Calculated properties

MgPd<sub>4</sub>Au<sub>3</sub> [I4/mmm, #139] was studied in r2SCAN, where its ε<sub>2</sub>^inter(0.5 eV) equals 88, its ε<sub>2</sub>^inter(0.75 eV) equals 62, its ε<sub>2</sub>^inter(1 eV) equals 34, its ε<sub>2</sub>^inter(1.25 eV) equals 25, its ε<sub>2</sub>^inter(1.5 eV) equals 20 and its ε<sub>2</sub>^inter(2 eV) equals 16.
La<sub>6</sub>Ge<sub>2</sub>Se<sub>3</sub>S [C2/m, #12] was studied in r²SCAN+rVV10, where its ε<sub>2</sub>^inter(3 eV) equals 6.2 and its ε<sub>2</sub>^inter(5 eV) equals 7.4.
Sr<sub>2</sub>PtGaN [P2<sub>1</sub>/m, #11] was studied in r2SCAN, where its ε<sub>2</sub>^inter(3 eV) equals 9.4 and its ε<sub>2</sub>^inter(5 eV) equals 4.0.
Gd<sub>2</sub>CI [P6<sub>3</sub>/mmc, #194] was studied in r2SCAN, where its ε<sub>2</sub>^inter(3 eV) equals 8.3 and its ε<sub>2</sub>^inter(5 eV) equals 6.1.
Within r2SCAN, MnCo<sub>3</sub> [Pmmn, #59] is found to have an ε<sub>2</sub>^inter(3 eV) of 16 and an ε<sub>2</sub>^inter(5 eV) of 7.0.
Within r2SCAN, Co<sub>4</sub>Ga [I4/m, #87] is found to have an ε<sub>2</sub>^inter(3 eV) of 10 and an ε<sub>2</sub>^inter(5 eV) of 6.1.
Within r2SCAN, Y<sub>3</sub>Mg<sub>3</sub>IrCuGa [P-6, #174] is found to have an ε<sub>2</sub>^inter(3 eV) of 9.5 and an ε<sub>2</sub>^inter(5 eV) of 5.8.
La<sub>3</sub>Tl<sub>5</sub> [Cmcm, #63] was studied in r2SCAN, where its ε<sub>2</sub>^inter(3 eV) equals 12 and its ε<sub>2</sub>^inter(5 eV) equals 6.1.
Within r2SCAN, NiZnSb [F-43m] is found to have an ε<sub>2</sub>^inter(3 eV) of 15 and an ε<sub>2</sub>^inter(5 eV) of 10.
Within r2SCAN, antiperovskite Fe<sub>3</sub>RhN [Pm-3m, #221] is found to have an ε<sub>2</sub>^inter(3 eV) of 15 and an ε<sub>2</sub>^inter(5 eV) of 7.9.
Within r2SCAN, YAg3Al2 [Cmcm] is found to have an ε<sub>2</sub>^inter(3 eV) of 13 and an ε<sub>2</sub>^inter(5 eV) of 6.2.
Within r2SCAN, RhPt<sub>2</sub>Zn [P4/mmm, #123] is found to have an ε<sub>2</sub>^inter(3 eV) of 15 and an ε<sub>2</sub>^inter(5 eV) of 5.6.
Within r²SCAN+rVV10, K<sub>2</sub>Ag<sub>2</sub>TeSe<sub>4</sub> [C2/m, #12] is found to have an ε<sub>2</sub>^inter(0.5 eV) of 0.34, an ε<sub>2</sub>^inter(0.75 eV) of 0.47, an ε<sub>2</sub>^inter(1 eV) of 0.78, an ε<sub>2</sub>^inter(1.25 eV) of 2.2, an ε<sub>2</sub>^inter(1.5 eV) of 3.0 and an ε<sub>2</sub>^inter(2 eV) of 11.
Within r²SCAN+U, SrCeTi2O6 [I-42m] is found to have an ε<sub>2</sub>^inter(0.5 eV) of 1.5, an ε<sub>2</sub>^inter(0.75 eV) of 1.0, an ε<sub>2</sub>^inter(1 eV) of 1.0, an ε<sub>2</sub>^inter(1.25 eV) of 0.92, an ε<sub>2</sub>^inter(1.5 eV) of 0.88 and an ε<sub>2</sub>^inter(2 eV) of 0.31.
Sc<sub>8</sub>GeAs<sub>3</sub>Te<sub>4</sub> [R-3m, #166] was studied in r2SCAN, where its ε<sub>2</sub>^inter(0.5 eV) equals 1.1, its ε<sub>2</sub>^inter(0.75 eV) equals 1.1, its ε<sub>2</sub>^inter(1 eV) equals 2.5, its ε<sub>2</sub>^inter(1.25 eV) equals 8.3, its ε<sub>2</sub>^inter(1.5 eV) equals 9.9 and its ε<sub>2</sub>^inter(2 eV) equals 10.
Pt<sub>2</sub>ZnGa<sub>4</sub> [R-3m, #166] was studied in r2SCAN, where its ε<sub>2</sub>^inter(0.5 eV) equals 77, its ε<sub>2</sub>^inter(0.75 eV) equals 64, its ε<sub>2</sub>^inter(1 eV) equals 41, its ε<sub>2</sub>^inter(1.25 eV) equals 24, its ε<sub>2</sub>^inter(1.5 eV) equals 14 and its ε<sub>2</sub>^inter(2 eV) equals 9.4.
Within r2SCAN, Ca<sub>3</sub>Au<sub>4</sub>Bi [R-3m, #166] is found to have an ε<sub>2</sub>^inter(0.5 eV) of 43, an ε<sub>2</sub>^inter(0.75 eV) of 48, an ε<sub>2</sub>^inter(1 eV) of 50, an ε<sub>2</sub>^inter(1.25 eV) of 37, an ε<sub>2</sub>^inter(1.5 eV) of 23 and an ε<sub>2</sub>^inter(2 eV) of 21.
LaSiAs3 [Pbca] was studied in r2SCAN, where its ε<sub>2</sub>^inter(0.5 eV) equals 14, its ε<sub>2</sub>^inter(0.75 eV) equals 9.3, its ε<sub>2</sub>^inter(1 eV) equals 8.6, its ε<sub>2</sub>^inter(1.25 eV) equals 5.0, its ε<sub>2</sub>^inter(1.5 eV) equals 4.6 and its ε<sub>2</sub>^inter(2 eV) equals 3.6.
Within r2SCAN, La4Co2Cu [Cmcm] is found to have an ε<sub>2</sub>^inter(3 eV) of 12 and an ε<sub>2</sub>^inter(5 eV) of 4.3.
La<sub>2</sub>Pd<sub>3</sub>ZnSb<sub>4</sub> [P-4m2, #115] was studied in r2SCAN, where its ε<sub>2</sub>^inter(3 eV) equals 13 and its ε<sub>2</sub>^inter(5 eV) equals 8.9.
CoPd<sub>2</sub>Te<sub>6</sub> [P-31m, #162] was studied in r²SCAN+rVV10, where its ε<sub>2</sub>^inter(0.5 eV) equals 72, its ε<sub>2</sub>^inter(0.75 eV) equals 50, its ε<sub>2</sub>^inter(1 eV) equals 39, its ε<sub>2</sub>^inter(1.25 eV) equals 37, its ε<sub>2</sub>^inter(1.5 eV) equals 30 and its ε<sub>2</sub>^inter(2 eV) equals 21.
Within r²SCAN+rVV10, Ba<sub>2</sub>AuGa [R3m, #160] is found to have an ε<sub>2</sub>^inter(3 eV) of 3.0 and an ε<sub>2</sub>^inter(5 eV) of 4.7.
Within r2SCAN, Ti<sub>6</sub>GaSb<sub>2</sub> [P-62m, #189] is found to have an ε<sub>2</sub>^inter(3 eV) of 14 and an ε<sub>2</sub>^inter(5 eV) of 7.7.
Sr2MgPt4As3 [P-4m2] was studied in r2SCAN, where its ε<sub>2</sub>^inter(3 eV) equals 7.8 and its ε<sub>2</sub>^inter(5 eV) equals 5.1.